{"compound": "silver subfluoride (Ag2F)", "space_group": "P-3m1", "method": "LDA", "remark": "doubtful", "DOS within ~0.4 eV of EF [states/eV per atom]": 0.126}
{"compound": "Cd3ZnSeTe3", "space_group": "R3m", "system": "neutral Te-on-Zn antisite, 32-atom cell, from the pure elements", "method": "vdW-DF-cx", "remark": "doubtful: it includes the strain energy of another functional's geometry", "formation energy [eV]": 2.00}
{"compound": "Rh2O3", "space_group": "R-3c", "system": "neutral O interstitial, 40-atom cell, Rh-rich", "method": "PBEsol", "formation energy [eV]": 3.85}
{"compound": "BaIr₂P₂", "space_group": "I4/mmm", "method": "r2SCAN+rVV10", "DOS within ~0.4 eV of EF [states/eV per atom]": 0.433}
{"compound": "ScLuO₃", "system": "slab cut parallel to the (001) plane, thickness ≈ 12 Å, indices referred to the ordered cell, Se substituted for the outermost O", "method": "PBE", "mean NN distance [Å]": 2.173, "distance between the outermost atomic planes [Å]": 12.23, "distance from a substituted site to the nearest host atom in the film [Å]": 2.581}
{"compound": "ordered AlSe₀.₇₅S₀.₂₅", "space_group": "P3m1", "system": "Ge incorporated on the Al sublattice (site 2 of 4), site fraction 1/16", "method": "r2SCAN+D3(BJ)", "substitution energy [eV]": 2.05}
{"compound": "ordered Sc₀.₈Al₀.₂N", "space_group": "R3̄m", "method": "PBE", "cell volume per atom [A^3/atom]": 10.9}
{"compound": "InGa₂SbBi₂", "space_group": "P3m1", "system": "neutral vacancy on the Sb sublattice, 24-atom supercell, elemental reference states", "method": "MACE-MPA-0 (machine-learned potential)", "formation energy [eV]": 1.37}
{"compound": "Ni₂PAsS₂ (001) surface", "space_group": "P2₁", "system": "d_slab = 5.6 Å", "method": "PBE", "mean NN distance [Å]": 2.235, "extent of the slab's atomic coordinates along the surface normal [Å]": 4.148, "shortest nearest-neighbor distance [Å]": 2.139}
{"compound": "Ti5Te4", "space_group": "I4/m", "system": "neutral N interstitial, 27-atom cell, Te-rich", "method": "revTPSS", "remark": "doubtful: it includes the strain energy of another functional's geometry", "formation energy [eV]": -3.07}
{"compound": "MnBiFeRuO6", "space_group": "R3", "method": "CHGNet 0.3.0 (machine-learned potential)", "remark": "not the ground state", "Hill shear modulus [GPa]": 33.32, "VRH Young's modulus [GPa]": 90.88, "elastic stiffness coefficient c11 [GPa]": 180.8, "elastic stiffness coefficient c12 [GPa]": 111.5, "elastic stiffness coefficient c13 [GPa]": 84.51, "elastic stiffness coefficient c33 [GPa]": 119.0}
{"compound": "Na₄CaCS", "space_group": "P6̄m2", "system": "neutral vacancy on the Ca sublattice, supercell of 28 atoms", "method": "r2SCAN+rVV10", "remark": "doubtful", "DOS within ~0.4 eV of EF [states/eV per atom]": 0.301}